formula; space group; functional; E_form [eV atom⁻¹]
Cs2LiSbS4; #5; PBE; -0.92